Formula & Space group & Method & Remark & Result \\
\hline
Mo$_{2}$NbO$_{6}$ & P4$_{2}$/mnm & DFT (PBEsol) & - & heat of formation -2.2 eV atom⁻¹ \\
CoCu$_{4}$Si$_{2}$S$_{7}$ & C2 & TASK & not the ground state & net spin moment 0.2 μB/atom \\